Simulation summary

* GaAlSb2 (Pmn21), (100) surface, 17.3 Å film: PBEsol surface energy 0.53 J/m2
* Ba3CaMg2 (P4/mmm), (101) face, 8.2 Å thick film: LDA (remark: doubtful: it includes the strain energy of another functional's geometry) surface energy 0.52 J/m2
* Pd2Ni (Immm), (110) face, 10.8 Å thick film: WC (remark: doubtful: it includes the strain energy of another functional's geometry) surface energy 1.88 J/m2
* V3Mo2Cr4 (P-3m1), (10-10) face, 7.2 Å thick film: MACE-MPA-0 (machine-learned potential) surface energy 3.17 J/m2
* TaNb2Ru5 (Pbam), (100) face, 10.8 Å thick film: PET-MAD-S 1.6 (machine-learned potential) surface energy 3.09 J/m2
* caesium tribromide (R-3m), (11-20) face, 16.0 Å thick film: r2SCAN+D3(BJ)-ATM+SOC (remark: doubtful: it includes the strain energy of another functional's geometry) surface energy 0.14 J/m2
* Ag3Cu4 (I4/mmm), (100) surface, 5.7 Å film: MACE-MPA-0 (machine-learned potential) surface energy 1.09 J/m2
* Al2V2O7 (C2/c), (001) face, 9.7 Å thick film: r²SCAN surface energy 1.25 J/m2
* BaMgAu2 (R-3m), (11-20) face, 14.1 Å thick film: r²SCAN surface energy 0.70 J/m2
* Fe2Ir (C2/m), (110) face, 7.9 Å thick film: LDA (remark: doubtful: it includes the strain energy of another functional's geometry) surface energy 3.81 J/m2
* TaPt (Pmma), (110) face, 9.5 Å thick film: EAM (force field) (remark: doubtful: the cells may differ in a second way, such as a distortion that only some of them made, so their differences needn't come from the stated change) surface energy 1.77 J/m2
* monoclinic hafnium dioxide (P2_1/c), (100) face, 5.0 Å thick film: r2SCAN+SOC (remark: doubtful: it includes the strain energy of another functional's geometry) surface energy 1.77 J/m2
* ScGaAl2O6 (P-3m1), (10-10) face, 8.2 Å thick film: PBEsol surface energy 1.24 J/m2
* YbPdZn (Pnma), (001) face, 3.9 Å thick film: PET-OMat-S (machine-learned potential) surface energy 1.13 J/m2
* strontium orthogermanate (Fddd), (010) face, 5.2 Å thick film: MACE-MPA-0 (machine-learned potential) surface energy 0.59 J/m2
* Ti4RuAg (P4/mmm), (110) face, 4.2 Å thick film: mBEEF (remark: doubtful: it includes the strain energy of another functional's geometry) surface energy 1.98 J/m2
* Y7Pd2S2 (Imm2), (010) face, 14.9 Å thick film: PBEsol surface energy 1.50 J/m2
* CuBiS2 (R-3m), (11-20) surface, 10.4 Å film: PET-OMat-S+D3(BJ) (machine-learned potential) surface energy 0.49 J/m2
* C54 titanium digermanide (Fddd), (001) face, 10.9 Å thick film: LDA (remark: doubtful: it includes the strain energy of another functional's geometry) surface energy 1.91 J/m2
* MgAg2Zn (Fm-3m), (110) surface, 4.5 Å film: vdW-DF3-opt2 (remark: doubtful: it includes the strain energy of another functional's geometry) surface energy 0.94 J/m2
* Hf2AlN (R-3m), (11-20) surface, 6.3 Å film: SevenNet-0 (machine-learned potential) surface energy 1.72 J/m2
* Au5Cu4 (I4/mmm), (001) surface, 3.6 Å film: PBEsol surface energy 1.47 J/m2
* YZrBi (P4/nmm), (100) face, 8.6 Å thick film: N12 (remark: doubtful: it includes the strain energy of another functional's geometry) surface energy 1.37 J/m2
* Sr2NiCu (R3m), (11-20) surface, 8.3 Å film: HSE06 (remark: doubtful: it includes the strain energy of another functional's geometry) surface energy 0.64 J/m2
* Mg2Pd (I4/mcm), (100) face, 9.5 Å thick film: LDA (remark: doubtful: it includes the strain energy of another functional's geometry) surface energy 1.36 J/m2
* GdCoSi3 (I4mm), (100) surface, 8.1 Å film: PBEsol surface energy 1.53 J/m2
* C14 Be2Re, (10-10) face, 11.3 Å thick film: HSE06 (remark: doubtful: it includes the strain energy of another functional's geometry) surface energy 4.01 J/m2
* TiZnGa (P-6m2), (11-20) face, 16.7 Å thick film: r²SCAN surface energy 1.54 J/m2
* In2SeS (Pmn21), (110) surface, 7.6 Å film: mBEEF (remark: doubtful: it includes the strain energy of another functional's geometry) surface energy 0.40 J/m2
* TiCo (Pnma), (100) face, 10.4 Å thick film: MEAM (force field) surface energy 2.69 J/m2
* CsAgTeCl6 (P312), (11-20) surface, 10.4 Å film: r²SCAN (remark: doubtful: it includes the strain energy of another functional's geometry) surface energy 0.18 J/m2
* V5WRu4 (P4/mmm), (110) face, 6.3 Å thick film: PET-MAD-S 1.6 (machine-learned potential) surface energy 2.72 J/m2